Within r2SCAN ΔSCF on r2SCAN+rVV10 geometries, a surface Ga atom (bonded to 4 O, and to Cl of the adsorbate; 1.0 Å below the adsorbate-free surface's top heavy atom) beside the adsorbed product of the step O-H* + HfCl4 → O-HfCl3* + HCl on amorphous InGaZnO$_4$ surface with OH at an areal density of 6.9 nm⁻² (areal coverage of 0.86 per square nanometer) (remark: its lab check passed, but had no case like this; one small patch, and a learned potential made the glass; the surface is metastable, as it has a lower form; its calibration, in a metal, may not carry over; the product may have lower forms) is found to have a Ga 2p3/2 core-electron binding energy (CEBE) from the adsorbate-free substrate's vacuum level on a scale anchored to one measured line of 1122.59 eV.